| formula | space group | case | theory | electron affinity χ [eV] |
|---|---|---|---|---|
| tetragonal In₂GeS | I4̄2d | (110) surface, d_slab = 4.2 Å | HSE06 | 3.42 |